DFT results

1. CdHg<sub>4</sub>SSe<sub>4</sub> (space group Imm2), (010) surface, 6.5 Å thin film: hybrid DFT (HSE06) electron affinity 4.4 eV